r2SCAN+D3(BJ) predicts that Na₃Li₅Se₄ (#215) (remark: doubtful: the cell and its end members may not have kept one structure) has an energy of mixing ΔE_mix (reference states: Li₂Se and Na₂Se, both in space group Fm-3m) of 55.01 meV/atom.